1. asymmetric 43.2° grain boundary (5 -8 4)/(-10 -2 1) (Σ35) in fcc Ir: PBEsol + spin-orbit coupling + Landauer transport (remark: the same calculation in r2SCAN missed its lab check; a form of nearly equal energy has another resistance) specific resistance 0.661 fΩ m², mean electron reflection probability (incident from the (5 -8 4) grain) 55.3 %, mean electron reflection probability (incident from the (-10 -2 1) grain) 56.4 %, Landauer conductance per area 0.8443 ×10¹⁵ S/m²
2. fcc-Cu(111)/Si/fcc-Cu(111) with an interfacial Si areal density of 12 nm⁻², listed from the bottom up, close-packed rows parallel, the two leads twinned: LAK + Landauer transport (remark: the same calculation in r2SCAN missed its lab check on sharp joins of pure metals; an idealized interface; a lower structure may exist) specific resistance 0.439 fΩ m², mean electron reflection probability 32.9 %, Landauer conductance per area 0.7499 ×10¹⁵ S/m²
3. Σ65 (970)[001] symmetric tilt grain boundary in bcc W: PBEsol + Landauer transport (remark: the same calculation in r2SCAN missed its lab check) specific resistance 0.884 fΩ m², mean electron reflection probability 44.2 %, Landauer conductance per area 0.5004 ×10¹⁵ S/m²
4. the Σ77 (8-23)[11-2] symmetric tilt grain boundary in fcc Rh: LAK + Landauer transport (remark: the same calculation in r2SCAN missed its lab check; a lower structure may exist) specific resistance 0.277 fΩ m², mean electron reflection probability 39.7 %, Landauer conductance per area 1.435 ×10¹⁵ S/m²